Simulation summary

[r²SCAN] TaNbIn (No. 107), neutral In monovacancy (VIn), 27-atom simulation cell, with respect to the elemental phases: E_f = 3.34 eV
[SCAN] Ti2NbB4 (No. 71), Zr replacing Nb (ZrNb), site fraction 1/5: electronic DOS in a window of about ±0.4 eV centered on the Fermi energy = 0.302 states/eV per atom
[r²SCAN] TaRh2Al (100) surface (No. 139), 10.1 Å slab: mean nearest-neighbour distance = 2.649 Å, slab thickness between the outermost nuclei = 8.383 Å, min. internuclear distance = 2.572 Å
[GGA-PBEsol] PtPb3Bi (P42/mnm), Sn substituting for Bi, 1 in 8: electronic DOS in a window of about ±0.4 eV centered on the Fermi energy = 0.414 states/eV per atom
[GGA-PBEsol] Pd2PtGe2 (Cmc21): bulk modulus B_0 = 163 GPa
[LDA] Sr2BiF2, (101)-oriented film, thickness: approx. 8 Å, indexing: ordered cell (remark: doubtful): work function φ = 2.39 eV
[LDA] Sc2Ni6B (111) surface (No. 225), 13.0 Å slab (remark: doubtful: it includes the strain energy of another functional's geometry): γ_surf = 2.04 J m⁻²
[optB86b-vdW] ZrCd3 (111) surface (No. 221), 15.0 Å slab: electronic DOS in a window of about ±0.2 eV centered on the Fermi energy = 0.835 states/eV per atom
[HSE] K2AgVSe4 (Fddd): calculated minimum direct energy gap = 2.047 eV
[MACE-MPA-0 (machine-learned potential)] MgZr2In (No. 123), Zn replacing In (ZnIn), site fraction 1/8: substitution energy E_sub = 0.51 eV
[LDA] ordered Sn0.5Ge0.5Si2N4 (No. 82), neutral Si antisite on the N site (SiN) (next to 2 Si), cell size N_atoms = 28: net spin magnetic moment per cell = 0.998 μ_B, largest local magnetic moment (spin contribution) = 0.468 μ_B
[GGA-PBEsol] Au3Ag7Zn (No. 143) (remark: doubtful): electronic DOS in a window of about ±0.4 eV centered on the Fermi energy = 0.247 states/eV per atom
[HSE] YSc4In3N8 (P2/m), C substituting for N (next to 4 In and 2 Sc), 1 in 16 (remark: doubtful: the moment doesn't fit the electron count, so bands are partly filled on this k-mesh): calculated widest band gap in the vicinity of the Fermi level = 1.059 eV, calculated gap between the highest occupied and lowest unoccupied levels = 0.000 eV, net spin magnetic moment per cell = 0.751 μ_B, largest local magnetic moment (spin contribution) = 0.331 μ_B
[PBEsol+DMFT] Fe5Pt4Ni (No. 47): maximum dynamically screened moment of a d shell in the paramagnetic state = 2.498 μ_B, max. instantaneous d moment = 2.759 μ_B
[rMS-RPBEl] LaRhAsO (No. 129), neutral La monovacancy (VLa), 32-atom simulation cell, with respect to the elemental phases (remark: doubtful: it includes the strain energy of another functional's geometry): E_f = 5.62 eV
[GGA-PBEsol] ordered Zr0.5Ti0.5O2 (No. 12): enthalpy of formation = -3.30 eV per atom; vs observed: ZrTiO4 (Pbcn): formation enthalpy = -2024.1 kJ/mol, or -3.4964 eV/atom (298 K)
[MVS] HfGaAl (P4/nmm), (001) surface, 7.0 Å film: work function φ = 3.99 eV
[PBEsol+D3(BJ)] LiBa2CuP2 (No. 187), Zn replacing Li (ZnLi), site fraction 1/4 (remark: doubtful): net spin magnetic moment per cell = 0.000 μ_B, largest local magnetic moment (spin contribution) = 0.000 μ_B
[SCAN+rVV10] Pb3Sn2Se2Te3 (No. 12) (remark: doubtful: it includes the strain energy of another functional's geometry): enthalpy of formation = -0.37 eV per atom
[GGA-PBEsol] Ir2SbAsTe2 (No. 4) (remark: doubtful: two programs disagree under PBEsol): enthalpy of formation = -0.42 eV per atom
[HSE] reidite (ZrSiO4) (I41/a), Ge substituting for Si, 1 in 8: calculated widest band gap in the vicinity of the Fermi level = 5.998 eV, calculated gap between the highest occupied and lowest unoccupied levels = 5.998 eV; vs observed: undoped ZrSiO4 (phase not stated): band gap = 6.5 eV (approximate)
[GGA-PBEsol] Y2Co2Ga (No. 127), neutral Co monovacancy (VCo), 30-atom simulation cell, with respect to the elemental phases (remark: doubtful: it relaxed to a cell whose proportions differ from the given one's by over 8%): E_f = 0.11 eV
[GGA-PBEsol] CaMgCu (No. 57): electronic DOS in a window of about ±0.4 eV centered on the Fermi energy = 0.515 states/eV per atom
[LDA] Rb, (001)-oriented film, thickness ≈ 11 Å, Cs substituted for the outermost Rb (remark: doubtful): electronic DOS in a window of about ±0.2 eV centered on the Fermi energy = 1.270 states/eV per atom
[r²SCAN] Ti3Zn2O, (001) film, about 8 Å thick (on the ordered crystal's own axes), with Cr for the outermost Ti: magnetic moment per atom = 0.39 Bohr magnetons per atom
[WC] CsAlSe2 (C2/c), (001) surface, 11.1 Å film (remark: doubtful: it includes the strain energy of another functional's geometry): γ_surf = 0.44 J m⁻²
[r²SCAN] Sn3O4 (No. 55): volume per atom = 16.5 Å^3/atom
[GGA-PBEsol] BaCu4As2 (No. 166), neutral As monovacancy (VAs), cell size N_atoms = 28: average nearest-neighbor outward relaxation at the defect site = -0.143 Å, largest displacement of a host atom = 1.271 Å
[r²SCAN] Y2Au2In (No. 127): cell length a = 7.906 Å, cell length c = 3.743 Å
[LDA] Ge4Si (I41/amd), neutral Si vacancy, 50-atom cell, Si-rich (remark: doubtful: it includes the strain energy of another functional's geometry): E_f = 2.73 eV
[r²SCAN-L] CaAg2GeSi (No. 107), neutral Si antisite on the Ge site (SiGe), cell size N_atoms = 25: electronic DOS in a window of about ±0.4 eV centered on the Fermi energy = 0.315 states/eV per atom
[AM05] CaZnSn (Pnma), (001) surface, 7.9 Å film (remark: doubtful: it includes the strain energy of another functional's geometry): γ_surf = 1.05 J m⁻²